DFT results

CaIrIn4 (Pmma)
functional: DFT-PBEsol
cell volume per atom: 23 Å³ per atom

TaW3Mo2 (P4/mmm)
functional: DFT-HSE06
cell volume per atom: 16 Å³ per atom